Simulation summary

Q: What does PBE+D3(BJ) give for a nanosheet of MoSeTe (space group P2_1/m, monoclinic) (1 layer)?
A: The mean nearest-neighbor separation is 2.609 angstrom, the thickness between the outermost atoms is 3.740 angstrom, the a-axis lattice constant is 3.235 angstrom and the lattice parameter b is 6.295 angstrom.

Q: What does HSE06@PBE give for the (10-10) 2H-GaP surface (13.4 Å film)?
A: The CBM depth below vacuum is 3.6 eV.
Experiment gives GaP (F-43m) an electron affinity of 4 eV (300 K).